Simulation summary

formula, symmetry, system, method, remark, result
AlSb, F-43m, "interstitial H, charge -1", r²SCAN, -, on-site force constant of H along the softest direction 1.9 eV/Å²; on-site IFC of H (intermediate axis) 3.7 eV/Å²; on-site IFC of H (stiffest axis) 4.6 eV/Å²
reaction Al(CH3CH(CH2)CH3)3* + Ti(N(CH3)2)2Cl2* → Al(CH3CH(CH2)CH3)3Cl* + Ti(N(CH3)2)2Cl* on Al-terminated γ-TiAl(110), -, -, optB88-vdW//rev-vdW-DF2, the same calculation in rev-vdW-DF2 missed its lab check, activation barrier with respect to the separately adsorbed reactants 0.32 eV
4H-carborundum, -, "As_Si-H_i associate, 4H polytype, charge 0, on the Si site with 4 C at 1.88 to 1.89 Å, atom: As with 1 H at 1.89 Å and 4 C at 1.93 to 1.96 Å, part of the defect", r2SCAN ΔSCF, such values missed their lab check, "As 3d core-level shift with respect to As_Si in the +1 charge state -0.69 eV; initial-state term of ΔE_B(As 3d) (reference: As on the Si site, defect charge +1) -0.60 eV; core-hole screening contribution to the As 3d binding-energy shift with respect to substitutional As_Si with charge +1 -0.09 eV"
dipolar dissociation (DD) channel e⁻ + CH3CO → [CH3]⁻ + [CO]⁺ + e⁻ (gas phase), -, parent molecule: acetyl radical, PBE0-D3(BJ)//ωB97X-D3(BJ), not checked against measurements, 0 K thermochemical limit for the reaction 14.82 eV
hydrogenated amorphous silicon carbide (SiC:H) with 42% H (modelled as Si40C44H60), -, "reaction Si-C + H2O → Si-OH + H-C of one molecule with one Si-C bond, mean over 3 typical bonds", r2SCAN+rVV10, "barely checked against measurements; the glass is a bond-switching model; probably about 0.2 eV too low, to judge by coupled cluster on molecules", transition-state energy relative to the gas-phase molecule and pristine glass 2.54 eV; activation energy relative to the molecule's lowest-energy state next to the bond 2.88 eV
amorphous InGaZnO4 generated with a cooling rate of 3 K/ps, -, "Ga atom (bonded to 4 O at 1.82 to 1.87 Å), defect-free, quenched sample 7", LAK on r2SCAN geometries, such values missed their lab check; a learned potential made the glass, ⁷¹Ga QCC (C_Q) 13.2 MHz
PdAl, P213, point defect Vac_Pd, r2SCAN + dilute-defect thermodynamics, not checked against measurements, "low-T effective defect formation energy, E_f^eff, for the on-stoichiometry crystal 1.64 eV"
bare (0001) face of ruthenium, -, "reaction HfCl4 → HfCl3* + Cl* at a full inhibitor layer of 1,2,4-triazole (bound by triazole → C2H3N3*; 3.8 per nm²), 1.57 nm² cell, gas at 10 Pa", transition-state theory on optB88-vdW//r2SCAN+rVV10, "not checked against measurements; an unconfirmed saddle; the inhibitors move aside, over an unknown barrier; the product can fall back, so it assumes a further step that takes 1 s; with estimated vibrations", "log10(r_net / s⁻¹) per site at 150 °C, competing reactions neglected -3.4; log10(r_net / s⁻¹) per site at 250 °C, competing reactions neglected -2.6; log10(r_net / s⁻¹) per site at 350 °C, competing reactions neglected -2.1"
amorphous indium-gallium oxide (1:2 In:Ga), -, "H atom (neighbours Ga at 1.58 Å (which has 3 O); nearest O at 2.69 and 2.75 Å) at an O vacancy holding one H (charge 0; as H on metal; the missing O was bonded to 2 Ga; nearest metals Ga at 1.6 Å, Ga at 1.9 Å, Ga at 2.6 Å, In at 3.2 Å and Ga at 3.5 Å)", HSE06 on r2SCAN geometries, not checked against measurements; a learned potential made the glass; it may ionize in a larger cell; this form is never the stable one in HSE06, isotropic ¹H HFCC 151 MHz; A_min(¹H) (hyperfine principal value of smallest magnitude) 147 MHz; principal value of A(¹H) with the second-largest magnitude 149 MHz; largest-magnitude principal value of the ¹H hyperfine tensor 157 MHz
gaseous Rh(acac)(cod), -, "name: (acetylacetonato)(1,5-cyclooctadiene)rhodium", B2GP-PLYP-D3(BJ)//ωB97X-D3(BJ), not checked against measurements, vertical IP 7.33 eV; adiabatic ionization energy (AIE) 7.17 eV
antipolar Pbca ZrO2 co-doped with 3.12% Gd and 3.12% Ga on the cation sublattice and charge-compensated by 1.56% vacancies on the O sublattice, -, "stress-free, one quasi-random Zr30GdGaO63 cell", r2SCAN+rVV10, -, V per cation 33.79 Å^3
gas-phase ion-pair process e + C2F2 → CF⁺ + CF⁻ + e, -, parent molecule: difluoroacetylene, CCSD(T)//ωB97X-D3(BJ), not checked against measurements, 0 K thermochemical limit for the reaction 13.50 eV